r²SCAN+rVV10 predicts that Cl_S in free-standing monolayer 2H-WS₂ under 2% biaxial compressive strain (remark: a lower bound, as the guest's own compounds aren't counted; not checked against measurements) has a neutral dopant formation energy in W-rich conditions with Cl₂(g) as the Cl reference of 0.25 eV and a neutral dopant formation energy in S-rich conditions with Cl₂(g) as the Cl reference of 1.51 eV.

rev-vdW-DF2 gives Re_Mo in freestanding 1L MoS₂ (2H phase, biaxial strain ε = +4%) (remark: depends on the cell's size; a lower bound, as the guest's own compounds aren't counted; not checked against measurements) an E_f(q = 0), Mo-rich, μ_Re = μ(hcp Re) of 1.62 eV and an E_f(q = 0), S-rich, μ_Re = μ(hcp Re) of -0.92 eV.

rev-vdW-DF2 gives lithium adatom on a free-standing trigonal-prismatic (2H) WSe₂ monolayer (remark: depends on the cell's size; a carrier spreads over the cell; not checked against measurements) an uncharged-defect formation energy (μ_Li from bulk bcc Li) of 0.36 eV.

rev-vdW-DF2 predicts that indium adatom on a free-standing trigonal-prismatic (2H) MoTe₂ monolayer (remark: not checked against measurements) has a formation energy for q = 0 with μ_In = E(bulk In) of 1.19 eV.